Simulation summary

Within r2SCAN, Ba2Mg3Zn2 [C2/m] is found to have a product of resistivity and electron mean free path along the least favourable axis of 31.0 ×10⁻¹⁶ Ω m² and a current spin polarization of -6 %.

Within r2SCAN+SOC, MoFe<sub>5</sub>Pt<sub>6</sub> [Immm, orthorhombic] is found to have an orbital moment μ<sub>L</sub> of Mo for b-axis magnetisation of -0.003 μ_B and an orbital moment μ<sub>L</sub> of Mo for spins parallel to the c axis of -0.052 μ_B.

MgNb2O4 [Pbcm] was studied in HSE06+SOC, where its carrier concentration n = p in the undoped material at 900 K equals 5.4e+14 cm⁻³.

WMo<sub>2</sub>Se<sub>6</sub> [P3m1, trigonal] was studied in HSE06+SOC, where its Seebeck coefficient S of the undoped material at 600 K equals 87 μV K⁻¹.